We ran rev-vdW-DF2 on the surface reaction HCOOH* → CHOH* + O* over Rh(111) in the presence of 1.9 adsorbed acac groups per nm² (1.57 nm² cell, acac: acetylacetonate) (remark: the barrier may be too high, as the path starts above the reactants' lowest state) and found that its O-C bond length in the transition state (breaking bond) is 2.05 Å, its imaginary frequency of the transition state (magnitude, rigid slab) is 366 cm^-1, its net QTAIM charge on the adsorbate in the transition state is -0.59 e and its ZPE correction to the forward barrier is -0.06 eV.
When the reaction HCOOH* → CHOH* + O* on Ir(111) precovered with 2.9 PF3 per nm² (1.03 nm² cell) is calculated with rev-vdW-DF2, the O-C bond length in the transition state (breaking bond) is 2.02 Å, the imaginary frequency of the transition state (magnitude, rigid slab) is 332 cm^-1, the net QTAIM charge on the adsorbate in the transition state is -0.52 e and the ZPE correction to the forward barrier is -0.04 eV.